First-principles data

1. Ti₂V₃Al (space group Amm2): DFT-PBEsol formation enthalpy -0.09 eV per atom
2. Cd₂Hg₃S₃Se₂ (space group Imm2), (010) surface plane, thickness t = 4.2 Å: DFT-PBEsol valence band maximum below the vacuum level 5.52 eV
3. GdCoC (space group P4₂/mmc): DFT-r2SCAN D(E) averaged from about 0.4 eV below to about 0.4 eV above E_F 0.474 states/eV per atom, spin polarization around the Fermi energy -28.80 %, maximum atom-resolved spin moment 6.954 μ_B
4. Hf₆NiSe₂ (space group P31m), neutral interstitial H atom, calculated in a cell of 27 atoms: DFT-r2SCAN D(E) averaged from about 0.4 eV below to about 0.4 eV above E_F 0.538 states/eV per atom
5. BaGaAlTe₄ (space group P4/nbm), (100) surface plane, thickness t = 4.2 Å: DFT-r2SCAN valence band maximum below the vacuum level 5.45 eV
6. BaPbTaNbO₆ (space group I4/mmm): MACE-MPA-0 (machine-learned potential) cell volume per atom 14.1 Å^3/atom
7. Ti₄ZnInO₂ (space group P-6m2), neutral Ti antisite on the In site, calculated in a cell of 32 atoms: DFT-HSE06 D(E) averaged from about 0.4 eV below to about 0.4 eV above E_F 0.377 states/eV per atom
8. CaInN (space group P4/nmm), neutral vacancy on the N sublattice, calculated in a cell of 24 atoms: DFT-PBEsol D(E) averaged from about 0.4 eV below to about 0.4 eV above E_F 0.135 states/eV per atom